We ran rev-vdW-DF2//r2SCAN+rVV10 on (cyclopentadienyl)tris(dimethylamido)hafnium adsorbed on a full inhibitor layer of benzotriazole (bound by benzotriazole + NH2* → C6H4N3* + NH3; 3.4 per nm²) on a-Si3N4 with 4.3 NH2/nm² and 4.3 NH/nm² (slab cell with a surface area of 1.16 nm²) (remark: not checked against measurements; one patch of a glass that a learned potential made; the slab has a lower form) and found that its molecular ΔE_ads (negative for binding) is -0.68 eV. We ran r2SCAN meta-GGA on the nitrogen-on-oxygen substitutional defect in InGaZnO4 (amorphous, low density, 5.24 g/cm³) (on a host O site, original nearest neighbours Ga (1.86 Å), Ga (1.90 Å), Zn (2.03 Å) and Zn (2.27 Å)) (remark: a learned potential made the glass; not checked against measurements, and a related check on crystals missed; a single hole may be bound too weakly; one site in one model; includes a lasting rearrangement of the glass; the holes would rather be in the valence band) and found that its (+1/0) thermodynamic transition level below the conduction band edge is 1.46 eV and its (+1/0) thermodynamic transition level above the valence band edge is -0.11 eV. We ran PBEsol (partly with r2SCAN force constants) + T-matrix and Boltzmann transport on a Cu interstitial in zinc-blende AlP in F-43m (q = +1, defect density 1×10²⁰ cm⁻³, RTA at 300 K, without phonon-carrier scattering) (remark: the same calculation in r2SCAN missed its lab check on dopants that give free carriers; the defect's scattering is probably a little low) and found that its phonon frequency f_50 at 50% of the accumulated κph is 2.2 THz and its phonon mean free path ℓ at which the normalised accumulated κ is 50% is 100 nm. We ran TASK on a Si vacancy near the pseudomorphic Si0.5Ge0.5/Si(001) interface (Si0.5Ge0.5 side of interface 1, d = 7.7 Å, NN = 2 Ge + 2 Si) (remark: one site in one model; the same calculation in HSE06 missed its lab check) and found that its ε(0/-1) − E_VBM, Si0.5Ge0.5 is 0.27 eV and its ε(-1/-2) − E_VBM, Si0.5Ge0.5 is 0.55 eV. When a single phosphorus atom on an unsupported h-BN monolayer missing one boron atom is calculated with RPBE-D3(0) on r2SCAN+rVV10 geometries (remark: barely checked against measurements), the adsorption energy E_ads at the most favourable site (referenced to the free atom, positive means bound) is 10.15 eV and the energy relative to an adatom on the pristine sheet (at its deepest site) is -10.01 eV. When a surface Mo atom (bonded to 2 O, H and 10 Mo; 1.1 Å below the adsorbate-free surface's top heavy atom; one of 3 alike) beside reacted trisilylamine (split into H6NSi3 (on Mo and O) and 3 × H (on Mo)) on Mo(110)-(2×1)-O (θ = 1/2, 3-fold hollow sites) (adsorbed at an areal density of 0.89/nm²) is calculated with RPBE ΔSCF on r2SCAN+rVV10 geometries (remark: its lab check passed, but had no case like this; other products may be lower), the Mo 3d5/2 binding energy (referenced to the Fermi level, calibrated to one measured line) is 228.26 eV and the Mo 3d5/2 relative binding energy (substrate line set to zero) is 0.37 eV. When the elementary step CH3CH* → CH2CH* + H* at the Al/Rh-terminated (110) surface of RhAl is calculated with optB88-vdW//rev-vdW-DF2 (remark: the same calculation in rev-vdW-DF2 missed its lab check), the energy barrier for the surface reaction from the adsorbed initial state is 0.57 eV. We ran r2SCAN ΔSCF on an O atom (neighbours Ga at 1.85 Å (which has 5 O), Ga at 1.88 Å (4 O), Ga at 1.90 Å (4 O); 2.42 Å from the defect) at an O vacancy holding one H (charge -1; as H on metal; the missing O was bonded to 4 Ga; nearest metals Ga at 1.9 Å, Ga at 2.1 Å, Ga at 2.2 Å, Ga at 2.3 Å and Ga at 3.2 Å) in non-crystalline Ga2O3 (remark: not checked against measurements; a learned potential made the glass; metals trap two of the electrons, and in HSE06 such forms are almost never as stable as charge +1; without the cell's charged background, about 0.2 eV higher per unit of positive charge) and found that its O 1s XPS binding energy shift vs. the mean over O atoms in the defect-free film is 0.50 eV.